Simulation summary

ZrNa₂Br₆ (R3̄, rhombohedral) by diffusion Monte Carlo on cohesion (with LDA's fixed nodes, against r2SCAN+rVV10) -> correction by diffusion Monte Carlo to the cohesive energy -0.01 eV per atom
KBBr3 (P21/c) by diffusion Monte Carlo on cohesion (with LDA's fixed nodes, against r2SCAN) -> correction by diffusion Monte Carlo to the cohesive energy 0.05 eV per atom
YCs₃F₆ (I4/mmm, tetragonal) by diffusion Monte Carlo on cohesion (with LDA's fixed nodes, against r2SCAN) -> correction by diffusion Monte Carlo to the cohesive energy 0.07 eV per atom
S (P3₂21, trigonal) by diffusion Monte Carlo on cohesion (with LDA's fixed nodes, against r2SCAN+rVV10) -> correction by diffusion Monte Carlo to the cohesive energy -0.24 eV per atom
alpha-AlO₂H by diffusion Monte Carlo on cohesion (with LDA's fixed nodes, against r2SCAN+rVV10) -> correction by diffusion Monte Carlo to the cohesive energy -0.06 eV per atom
AlScCO (R3̄m, rhombohedral) by diffusion Monte Carlo on cohesion (with LDA's fixed nodes, against r2SCAN) -> correction by diffusion Monte Carlo to the cohesive energy 0.00 eV per atom
high-temperature clinoenstatite (MgSiO₃) (C2/c, monoclinic) by diffusion Monte Carlo on cohesion (with LDA's fixed nodes, against r2SCAN) -> correction by diffusion Monte Carlo to the cohesive energy -0.01 eV per atom
BN (F-43m) by diffusion Monte Carlo on cohesion (with LDA's fixed nodes, against r2SCAN) -> correction by diffusion Monte Carlo to the cohesive energy 0.02 eV per atom
orthorhombic BeSiN2 (Pna21) by diffusion Monte Carlo on cohesion (with LDA's fixed nodes, against r2SCAN+rVV10) -> correction by diffusion Monte Carlo to the cohesive energy -0.16 eV per atom
CaSr₅O₆ (C2/m, monoclinic) by diffusion Monte Carlo on cohesion (with LDA's fixed nodes, against r2SCAN) -> correction by diffusion Monte Carlo to the cohesive energy -0.04 eV per atom
ZrS2Br2 (C2/m) by diffusion Monte Carlo on cohesion (with LDA's fixed nodes, against r2SCAN+rVV10) -> correction by diffusion Monte Carlo to the cohesive energy -0.08 eV per atom
K₂SbF₅ (Cmcm, orthorhombic) by diffusion Monte Carlo on cohesion (with LDA's fixed nodes, against r2SCAN) -> correction by diffusion Monte Carlo to the cohesive energy -0.06 eV per atom
Li₂B₂S₅ (Cmcm, orthorhombic) by diffusion Monte Carlo on cohesion (with LDA's fixed nodes, against r2SCAN+rVV10) -> correction by diffusion Monte Carlo to the cohesive energy -0.09 eV per atom
NaB3S5 (Pna21) by diffusion Monte Carlo on cohesion (with LDA's fixed nodes, against r2SCAN+rVV10) -> correction by diffusion Monte Carlo to the cohesive energy -0.14 eV per atom
Li₂BF₅ (I4₁/amd, tetragonal) by diffusion Monte Carlo on cohesion (with LDA's fixed nodes, against r2SCAN+rVV10) -> correction by diffusion Monte Carlo to the cohesive energy 0.00 eV per atom
MgBaO₂ (P3₁21, trigonal) by diffusion Monte Carlo on cohesion (with LDA's fixed nodes, against r2SCAN) -> correction by diffusion Monte Carlo to the cohesive energy -0.15 eV per atom
Sr₂Sc₂B₄O₁₁ (P1̄, triclinic) by diffusion Monte Carlo on cohesion (with LDA's fixed nodes, against r2SCAN) -> correction by diffusion Monte Carlo to the cohesive energy 0.01 eV per atom
Al₆Sr₄O₁₂Te (I4̄3m, cubic) by diffusion Monte Carlo on cohesion (with LDA's fixed nodes, against r2SCAN) -> correction by diffusion Monte Carlo to the cohesive energy -0.03 eV per atom
MgSrBaAs₂ (Cmc2₁, orthorhombic) by diffusion Monte Carlo on cohesion (with LDA's fixed nodes, against r2SCAN+rVV10) -> correction by diffusion Monte Carlo to the cohesive energy -0.27 eV per atom
Sr2Te3 (P-1) by diffusion Monte Carlo on cohesion (with LDA's fixed nodes, against r2SCAN+rVV10) -> correction by diffusion Monte Carlo to the cohesive energy -0.12 eV per atom
CaAl₉ZrO₁₈B (P6₃/m, hexagonal) by diffusion Monte Carlo on cohesion (with LDA's fixed nodes, against r2SCAN) -> correction by diffusion Monte Carlo to the cohesive energy 0.00 eV per atom
SiAsSe (C2/m, monoclinic) by diffusion Monte Carlo on cohesion (with LDA's fixed nodes, against r2SCAN+rVV10) -> correction by diffusion Monte Carlo to the cohesive energy -0.15 eV per atom
CaBeO2 (P3121) by diffusion Monte Carlo on cohesion (with LDA's fixed nodes, against r2SCAN) -> correction by diffusion Monte Carlo to the cohesive energy -0.20 eV per atom
BaRbI₃ (R3̄, rhombohedral) by diffusion Monte Carlo on cohesion (with LDA's fixed nodes, against r2SCAN) -> correction by diffusion Monte Carlo to the cohesive energy 0.11 eV per atom